Computed values

DFT (PBEsol) predicts that Si at the Σ5 (310)[001] symmetric tilt grain boundary in fcc Al (one solute atom per 1.01 nm²) (remark: the same calculation in r2SCAN missed its lab check) has a segregation energy from a substitutional site in bulk Al (negative if bound) (most stable site) of -0.21 eV.